Computed values

formula & case & method & remark & energy of the conduction valley at L relative to the band edge (undoped host) [eV] & change on doping in the energy of the conduction valley at L relative to the band edge [eV] \\
\hline
heavily doped SiGe (F-43m) with 3.7% substitution of Ge by Al ([Al] = 8.7×10²⁰ cm⁻³) & ordered-alloy model without spin-orbit coupling, periodic arrangement of neutral dopant atoms, undoped bulk r2SCAN cell dimensions & TASK on r2SCAN geometries & not checked against measurements & 0.541 & 0.015 \\